DFT results

Q: What does HISS give for P substituting for S (4-fold site) in V3S4 (P63/m) (1 in 16)?
A: The electronic DOS in a window of about ±0.4 eV centered on the Fermi energy is 0.181 states/eV per atom.

Q: What does PBEsol give for Ca<sub>2</sub>MgZn<sub>4</sub>Al<sub>3</sub> (#115)?
A: The electronic DOS in a window of about ±0.4 eV centered on the Fermi energy is 0.424 states/eV per atom.

Task: estimate the PBEsol result for substitutional Au on the Ag site (Au<sub>Ag</sub>) in AgInSe<sub>2</sub> (#166) (1 in 7).
Answer: electronic DOS in a window of about ±0.4 eV centered on the Fermi energy 0.363 states/eV per atom

Task: estimate the PBEsol result for TaRuPt<sub>2</sub> (#123).
Answer: electronic DOS in a window of about ±0.4 eV centered on the Fermi energy 0.520 states/eV per atom

Q: What does WC give for a neutral Al antisite on the Zn site (Al<sub>Zn</sub>) in Mg<sub>2</sub>Zn<sub>3</sub>Al (#166) (24-atom cell)?
A: The electronic DOS in a window of about ±0.4 eV centered on the Fermi energy is 0.343 states/eV per atom.

Q: What does HSE06 give for neutral B at an interstitial site (B<sub>i</sub>) in Pt<sub>2</sub>Cu<sub>3</sub>Al<sub>4</sub> (#10) (36-atom cell)?
A: The electronic DOS in a window of about ±0.4 eV centered on the Fermi energy is 0.288 states/eV per atom.

Q: What does HSE06 give for a neutral Rh antisite on the Ge site (Rh<sub>Ge</sub>) (site 1 of 2) in ordered Ba<sub>0.5</sub>Ca<sub>0.5</sub>RhGe (#99) (24-atom cell)?
A: The electronic DOS in a window of about ±0.4 eV centered on the Fermi energy is 0.401 states/eV per atom.

Task: estimate the optB88-vdW result for Sr<sub>5</sub>Ag<sub>3</sub> (#69).
Answer: electronic DOS in a window of about ±0.4 eV centered on the Fermi energy 0.679 states/eV per atom

Q: What does r²SCAN+SOC give for B substituting for C (site 4 of 5) in NbWSi3C5 (P3m1) (1 in 20)?
A: The electronic DOS in a window of about ±0.4 eV centered on the Fermi energy is 0.273 states/eV per atom.

Task: estimate the vdW-DF-cx result for fluorite-type PtSn<sub>2</sub>.
Answer: electronic DOS in a window of about ±0.4 eV centered on the Fermi energy 0.354 states/eV per atom

Q: What does LDA give for Y<sub>10</sub>In<sub>3</sub>Te<sub>3</sub> (#189)?
A: The electronic DOS in a window of about ±0.4 eV centered on the Fermi energy is 0.837 states/eV per atom.

Q: What does LDA give for Cr (Im-3m)?
A: The electronic DOS in a window of about ±0.4 eV centered on the Fermi energy is 0.774 states/eV per atom.

Q: What does OFR2 give for LaPtAs (P63/mmc)?
A: The electronic DOS in a window of about ±0.4 eV centered on the Fermi energy is 0.347 states/eV per atom.

Q: What does r2SCAN give for Ru3Rh4Co7 (P3m1)?
A: The electronic DOS in a window of about ±0.4 eV centered on the Fermi energy is 0.989 states/eV per atom, the degree of spin polarisation around E<sub>F</sub> is -19.97 % and the largest atomic spin magnetic moment is 1.974 Bohr magnetons.

Task: estimate the PBEsol result for Ti<sub>3</sub>CuAg<sub>2</sub>S<sub>8</sub> (#166).
Answer: electronic DOS in a window of about ±0.4 eV centered on the Fermi energy 0.379 states/eV per atom, Voigt–Reuss–Hill shear modulus 15.83 GPa, Young's modulus (Voigt–Reuss–Hill average) 44.84 GPa, second-order elastic constant C<sub>11</sub> 125.5 GPa, second-order elastic constant C<sub>12</sub> 68.79 GPa and second-order elastic constant C<sub>13</sub> 70.43 GPa

Task: estimate the PBEsol result for V<sub>2</sub>Pd<sub>3</sub>Au<sub>3</sub> (#69).
Answer: electronic DOS in a window of about ±0.4 eV centered on the Fermi energy 1.058 states/eV per atom, degree of spin polarisation around E<sub>F</sub> 88.28 %, ω<sub>max</sub>(Γ) of the simulation cell 217.2 1/cm and largest atomic spin magnetic moment 2.224 Bohr magnetons

Task: estimate the LDA result for CaGa<sub>2</sub>Al (#62).
Answer: electronic DOS in a window of about ±0.4 eV centered on the Fermi energy 0.306 states/eV per atom

Task: estimate the PBEsol result for La substituting for Sr in SrYIr4 (F-43m) (1 in 4).
Answer: electronic DOS in a window of about ±0.4 eV centered on the Fermi energy 0.768 states/eV per atom

Q: What does PBEsol give for a neutral Co monovacancy (V<sub>Co</sub>) (next to 3 Ga and 6 Hf) in Hf<sub>3</sub>Co<sub>2</sub>Ga<sub>4</sub> (#143) (27-atom cell)?
A: The electronic DOS in a window of about ±0.4 eV centered on the Fermi energy is 0.508 states/eV per atom.

Q: What does rMS-RPBEl give for La<sub>2</sub>Pd<sub>3</sub>InSi<sub>4</sub> (#115)?
A: The electronic DOS in a window of about ±0.4 eV centered on the Fermi energy is 0.335 states/eV per atom.

Q: What does r2SCAN give for substitutional Pb on the Al site (Pb<sub>Al</sub>) (site 4 of 5) in Pt<sub>3</sub>NiAl<sub>5</sub> (#156) (1 in 20)?
A: The electronic DOS in a window of about ±0.4 eV centered on the Fermi energy is 0.501 states/eV per atom.

Task: estimate the r²SCAN+rVV10 result for BaCaCuAl (#160).
Answer: electronic DOS in a window of about ±0.4 eV centered on the Fermi energy 0.866 states/eV per atom

Task: estimate the PBEsol result for substitutional Al on the vanadium site (Al<sub>V</sub>) (4-fold site) in Sc<sub>2</sub>VO<sub>5</sub> (#82) (1 in 5).
Answer: electronic DOS in a window of about ±0.4 eV centered on the Fermi energy 0.221 states/eV per atom, degree of spin polarisation around E<sub>F</sub> 95.41 %, total spin magnetic moment of the cell 3 Bohr magnetons and largest atomic spin magnetic moment 0.598 Bohr magnetons

Q: What does HSE06 give for substitutional Ag on the Mg site (Ag<sub>Mg</sub>) in MgScCu<sub>4</sub> (#216) (12.5% Ag)?
A: The electronic DOS in a window of about ±0.4 eV centered on the Fermi energy is 0.377 states/eV per atom.

Q: What does r²SCAN+D3(BJ)-ATM give for ordered Ga<sub>0.5</sub>Al<sub>0.5</sub>Sb (#21)?
A: The electronic DOS in a window of about ±0.4 eV centered on the Fermi energy is 0.330 states/eV per atom.

Q: What does PBEsol give for substitutional S on the Se site (S<sub>Se</sub>) (next to 1 Pd and 3 Rh) in Rh<sub>5</sub>PdSe<sub>8</sub> (#22) (1 in 16)?
A: The electronic DOS in a window of about ±0.4 eV centered on the Fermi energy is 0.518 states/eV per atom.

Task: estimate the r²SCAN+rVV10+SOC result for substitutional S on the Se site (S<sub>Se</sub>) (site 2 of 4) in TaWSe<sub>2</sub>Te<sub>2</sub> (#156) (1 in 12).
Answer: electronic DOS in a window of about ±0.4 eV centered on the Fermi energy 0.377 states/eV per atom

Q: What does LDA give for a neutral Te vacancy in In5Bi2Te (Fmm2) (32-atom cell)?
A: The electronic DOS in a window of about ±0.4 eV centered on the Fermi energy is 0.482 states/eV per atom.

Q: What does r²SCAN+D3(BJ) give for HfZrTaS<sub>6</sub> (#149)?
A: The electronic DOS in a window of about ±0.4 eV centered on the Fermi energy is 0.396 states/eV per atom.

Task: estimate the HSE06 result for substitutional Ti on the Mn site (Ti<sub>Mn</sub>) (site 2 of 2) in CrMn<sub>3</sub>S<sub>6</sub> (#148) (1 in 9).
Answer: electronic DOS in a window of about ±0.4 eV centered on the Fermi energy 0.227 states/eV per atom, degree of spin polarisation around E<sub>F</sub> 99.91 %, total spin magnetic moment of the cell 24 Bohr magnetons and largest atomic spin magnetic moment 4.465 Bohr magnetons

Task: estimate the r2SCAN result for Nb<sub>3</sub>Pd<sub>2</sub> (#139).
Answer: electronic DOS in a window of about ±0.4 eV centered on the Fermi energy 0.714 states/eV per atom

Q: What does HSE06 give for a neutral Fe-on-Sn antisite in FeZnSnO4 (Imma) (28-atom cell)?
A: The electronic DOS in a window of about ±0.4 eV centered on the Fermi energy is 0.023 states/eV per atom, the degree of spin polarisation around E<sub>F</sub> is -97.65 %, the total spin magnetic moment of the cell is 22 Bohr magnetons and the largest atomic spin magnetic moment is 3.885 Bohr magnetons.